Calculated properties

According to HSE06 on r2SCAN+rVV10 geometries, a proton bound to O at the 180° domain wall on (100) in polar orthorhombic (Pca21) HfO2 (with the tetragonal pattern reversed and the polar layers in register, charge +1, defect at (0.25, 0.75, 0.25) of the non-polar parent's cell, 3-fold O site, one defect per 51 Å² of wall, wall moving with oxygen crossing the cation plane) (remark: not checked against measurements) has a barrier for the same area of wall without the defect of 0.097 eV.

At the LAK on r2SCAN geometries level, an O atom (bonded to 2 In and 1 Ga; to 3 In and 1 Ga without the defect; 2.18 Å from the defect) at an O vacancy holding one H (charge +1; as H on metal; the missing O was bonded to 2 In, 1 Ga and 1 Zn; nearest metals In at 2.1 Å, Ga at 2.1 Å, In at 2.2 Å, Zn at 2.4 Å and Zn at 3.4 Å) in amorphous indium gallium zinc oxide with an atomic ratio of In:Ga:Zn = 4:1:1 (remark: such values missed their lab check; a learned potential made the glass) shows a quadrupole coupling C_Q of ¹⁷O of 4.14 MHz.